First-principles data

LiTlS (P4/nmm, no. 129), fluorine replacing sulfur | HSE06 | (+/0) thermodynamic transition level above the valence band edge: 1.51 eV | donor ionization energy (+/0): 0.00 eV
InGaZnO<sub>4</sub> (IGZO) (P2/m, no. 10), vacancy–hafnium defect pair (Vac<sub>In</sub>–Hf<sub>In</sub>), long-range-ordered alloy | PBE0 (remark: the host may rearrange around Hf_In–v_In(+1); Hf_In–v_In can rearrange into a lower defect) | (+/-) thermodynamic transition level above the valence band edge: 1.50 eV
4H-silicon carbide, oxygen–magnesium defect pair (O<sub>i</sub>–Mg<sub>Si</sub>) | HSE06 | (+/0) thermodynamic transition level above the valence band edge: 0.29 eV | donor ionization energy (+/0): 2.85 eV | acceptor ionization energy (0/-): 0.97 eV | (0/-) thermodynamic transition level below the conduction band edge: 2.17 eV | (-/2-) thermodynamic transition level above the valence band edge: 2.39 eV | (-/2-) thermodynamic transition level below the conduction band edge: 0.75 eV
gamma-tantalum oxynitride, nitrogen-on-oxygen antisite defect, 4i Wyckoff site with reduced coordinates (0.36, 0, 0.79) | r2SCAN with HSE06 band edges | (3+/2+) thermodynamic transition level above the valence band edge: 0.56 eV | (3+/2+) thermodynamic transition level below the conduction band edge: 2.82 eV
MgAgAs-type ScAuSn, zirconium replacing scandium | r2SCAN with HSE06 band edges | (+/0) thermodynamic transition level above the valence band edge: 0.29 eV | donor ionization energy (+/0): 0.02 eV
Cd<sub>3</sub>SeS<sub>2</sub> (Fdd2, no. 43), selenium vacancy defect | r2SCAN+rVV10 with HSE06 band edges (remark: further charges may be stable) | (2+/0) thermodynamic transition level above the valence band edge: 1.01 eV | (2+/0) thermodynamic transition level below the conduction band edge: 0.88 eV
La2O2Te (I4/mmm), O vacancy | HSE06 (remark: further charges may be stable) | (2+/+) thermodynamic transition level above the valence band edge: 0.97 eV | (2+/+) thermodynamic transition level below the conduction band edge: 1.81 eV | (+/0) thermodynamic transition level above the valence band edge: 2.05 eV | donor ionization energy (+/0): 0.73 eV
Be<sub>2</sub>PN<sub>3</sub> (Cmc2<sub>1</sub>, no. 36), nitrogen self-interstitial | HSE06 | (-/3-) thermodynamic transition level above the valence band edge: 5.62 eV | (-/3-) thermodynamic transition level below the conduction band edge: 0.71 eV
ScInS<sub>2</sub> (R-3m, no. 166), sulfur self-interstitial | HSE06 (remark: further charges may be stable) | (0/2-) thermodynamic transition level above the valence band edge: 0.51 eV | (0/2-) thermodynamic transition level below the conduction band edge: 0.33 eV
Rb<sub>2</sub>PbO<sub>3</sub> (Pnma, no. 62), oxygen vacancy defect, 8d site (0.01, 0.12, 0.73) | HSE06 (remark: further charges may be stable) | (2+/+) thermodynamic transition level above the valence band edge: 1.55 eV | (2+/+) thermodynamic transition level below the conduction band edge: 1.19 eV | (+/0) thermodynamic transition level above the valence band edge: 1.67 eV | donor ionization energy (+/0): 1.07 eV
ordered Mg<sub>0.75</sub>Zn<sub>0.25</sub>Se (P-43m, no. 215), fluorine replacing selenium | r2SCAN+rVV10 with HSE06 band edges (remark: further charges may be stable) | (+/-) thermodynamic transition level above the valence band edge: 2.67 eV | (+/-) thermodynamic transition level below the conduction band edge: 0.58 eV
delafossite AgInO2 (R-3m), F on O's site | r2SCAN with HSE06 band edges | (+/0) thermodynamic transition level above the valence band edge: 1.56 eV | donor ionization energy (+/0): 0.06 eV
ZnTiF6 (R-3), Zn vacancy | HSE06 | (0/2-) thermodynamic transition level above the valence band edge: 1.70 eV | (0/2-) thermodynamic transition level below the conduction band edge: 4.84 eV
Ca<sub>4</sub>Si<sub>2</sub>O<sub>7</sub>F<sub>2</sub> (P2<sub>1</sub>/c, no. 14), calcium vacancy defect, site multiplicity 4, Wyckoff letter e, coordinates 0.33 0.14 0.92 | HSE06 | acceptor ionization energy (0/-): 0.97 eV | (0/-) thermodynamic transition level below the conduction band edge: 5.48 eV | (-/2-) thermodynamic transition level above the valence band edge: 1.39 eV | (-/2-) thermodynamic transition level below the conduction band edge: 5.06 eV
BaAg<sub>2</sub>S<sub>2</sub> (P-3m1, no. 164), silver self-interstitial | HSE06 | (+/0) thermodynamic transition level above the valence band edge: 1.95 eV | donor ionization energy (+/0): 0.01 eV
alpha-terbium sesquisulfide, hafnium replacing terbium, 4c position, (x, y, z) = (0.01, 0.25, 0.19) | HSE06 (remark: 4f levels left out) | (+/0) thermodynamic transition level above the valence band edge: 1.30 eV | donor ionization energy (+/0): 0.02 eV